[r2SCAN-L] HfZrPtTe6 (space group P3m1) (remark: doubtful: it includes the strain energy of another functional's geometry): formation energy per atom = -0.8 eV atom⁻¹